Compound, Case, Theory, Remark, Result
"freestanding HfO2 membrane with (101) faces and 8 cation layers, derived from the polar oIII polymorph (Pca2_1)", "polarized along c, with OH⁻ and H⁺ bound to the positive and negative surfaces respectively, each at a coverage of 2 per 36 Å²", r2SCAN+rVV10, not checked against measurements, "effective coordination number in cation layer 1, counted from the positively polarized surface 5.2; effective coordination number in cation layer 2, counted from the positively polarized surface 6.2; effective coordination number in cation layer 3, counted from the positively polarized surface 6.9; effective coordination number in cation layer 4, counted from the positively polarized surface 6.8; effective coordination number in cation layer 5, counted from the positively polarized surface 6.8; effective coordination number in cation layer 6, counted from the positively polarized surface 6.9"
freestanding (101)-oriented tetragonal Hf0.5Zr0.5O2 (P42/nmc) thin film with a thickness of 3 cation layers, "hkl for a 3.6 × 3.6 × 5.2 Å cell, Hf/Zr planes alternating, 4 × (O → 2 F) per face per 45 Å²", r2SCAN+rVV10, "not checked against measurements; the film left that phase as it relaxed, and what it became depends on the search; the phase may yet survive in DFT", cation layer 1 effective coordination number (layers numbered from the higher-vacuum-level side) 6.7; cation layer 2 effective coordination number (layers numbered from the higher-vacuum-level side) 6.0; cation layer 3 effective coordination number (layers numbered from the higher-vacuum-level side) 6.9
"freestanding ZrO2 membrane with (001) faces and 6 cation layers, derived from the polar oIII polymorph (Pca2_1)", "polar axis [001], clean surfaces, cell relaxed in plane, unrelaxed areas, surfaces named by the polarization before relaxation", r2SCAN+rVV10, "not checked against measurements; the film left that phase as it relaxed, and what it became depends on the search", "effective coordination number in cation layer 1, counted from the positively polarized surface 5.0; effective coordination number in cation layer 2, counted from the positively polarized surface 6.2; effective coordination number in cation layer 3, counted from the positively polarized surface 6.5; effective coordination number in cation layer 4, counted from the positively polarized surface 6.5; effective coordination number in cation layer 5, counted from the positively polarized surface 6.2; effective coordination number in cation layer 6, counted from the positively polarized surface 5.0"
a free-standing (100) film of 6 cation layers cut from rock salt (Fm-3m) MgO, bare, r2SCAN+rVV10, not checked against measurements, ECoN in cation layer 1 from the surface (mean of both sides) 5.0; ECoN in cation layer 2 from the surface (mean of both sides) 6.0; ECoN in cation layer 3 from the surface (mean of both sides) 6.0
a free-standing (0001) film of 8 cation layers cut from layered hexagonal (P63/mmc) GaN, "indexed on a 3.3 × 3.3 × 4.7 Å cell, bare", r2SCAN+rVV10, not checked against measurements, ECoN in cation layer 1 from the surface (mean of both sides) 3.4; ECoN in cation layer 2 from the surface (mean of both sides) 3.5; ECoN in cation layer 3 from the surface (mean of both sides) 3.5; ECoN in cation layer 4 from the surface (mean of both sides) 3.5
isolated slab of 7 cation layers cleaved from bulk brookite TiO2 parallel to (010), "bare slab, Miller indices for a 9.2 × 5.4 × 5.1 Å cell", r2SCAN+rVV10, not checked against measurements, ECoN in cation layer 1 from the surface (mean of both sides) 4.5; ECoN in cation layer 2 from the surface (mean of both sides) 5.5; ECoN in cation layer 3 from the surface (mean of both sides) 5.7; ECoN in cation layer 4 from the surface (mean of both sides) 5.7
"free-standing wz-AlN(0001) (bulk space group P6_3mc, thickness of 6 cation layers)", "2×2 surface unit cell, area 33 Å², 3 F⁻ added to the positively charged face and an equal number of H⁺ to the negatively charged face", r2SCAN+rVV10, not checked against measurements, "effective coordination number in cation layer 1, counted from the positively polarized surface 3.8; effective coordination number in cation layer 2, counted from the positively polarized surface 4.0; effective coordination number in cation layer 3, counted from the positively polarized surface 4.0; effective coordination number in cation layer 4, counted from the positively polarized surface 4.0; effective coordination number in cation layer 5, counted from the positively polarized surface 4.0; effective coordination number in cation layer 6, counted from the positively polarized surface 3.9"